First-principles data

Ca₂HfTaN₄ (space group P2/m, No. 10), neutral interstitial N, 32-atom cell
functional: r²SCAN
N(E) within ~0.4 eV of E_F: 0.193 states/eV per atom

Nb₃WV₂C₆ (space group Pm, No. 6), substitutional Mo on the Nb site (site 3 of 3), 1 in 6
functional: GGA-PBEsol
N(E) within ~0.4 eV of E_F: 0.457 states/eV per atom

V₅Se₄ (space group I4/m, No. 87), substitutional Rh on the vanadium site (12-fold site), 1 in 15
functional: r²SCAN-L
N(E) within ~0.4 eV of E_F: 0.878 states/eV per atom

Au₅CuBi (space group P4/mmm, No. 123), substitutional Zn on the Cu site, 1 in 4
functional: GGA-PBEsol
N(E) within ~0.4 eV of E_F: 0.361 states/eV per atom

SrPd₂Ga₅ (space group Immm, No. 71), substitutional Ba on the Sr site, 1 in 4
functional: r²SCAN+SOC
N(E) within ~0.4 eV of E_F: 0.301 states/eV per atom

Zr₅Pt (space group Cmmm, No. 65)
functional: MS-B86bl
N(E) within ~0.4 eV of E_F: 1.105 states/eV per atom

Ca₂Co₄Ga₅Ge (space group P1, No. 1), far pair
functional: AM05
N(E) within ~0.4 eV of E_F: 0.648 states/eV per atom

PtNi2CuAl4 (space group Pmmm), neutral Cu-on-Ni antisite (site 2 of 2), 32-atom cell
functional: GGA-PBEsol
N(E) within ~0.4 eV of E_F: 0.304 states/eV per atom

BaGe₃ (space group I4/mmm, No. 139)
functional: HSE
N(E) within ~0.4 eV of E_F: 0.321 states/eV per atom

CoPtNi₃Al₃ (space group Pm, No. 6)
functional: AM05
N(E) within ~0.4 eV of E_F: 0.623 states/eV per atom

NbNi₂Zn₃ (space group P4/mmm, No. 123), substitutional Al on the Ni site, 1 in 8
functional: r²SCAN
N(E) within ~0.4 eV of E_F: 0.530 states/eV per atom

Mg₂ZrPb (space group P4/mmm, No. 123)
functional: r²SCAN
N(E) within ~0.4 eV of E_F: 0.448 states/eV per atom

W₂RuPt (space group I4/mmm, No. 139)
functional: HSE
N(E) within ~0.4 eV of E_F: 0.357 states/eV per atom

Sn₄P₇N (space group R3, No. 146)
functional: WC
N(E) within ~0.4 eV of E_F: 0.260 states/eV per atom

titanium monotelluride (space group Pnma, No. 62)
functional: HSEsol
N(E) within ~0.4 eV of E_F: 0.452 states/eV per atom

V3Pd5 (space group Cmmm)
functional: LDA (VWN)
N(E) within ~0.4 eV of E_F: 1.131 states/eV per atom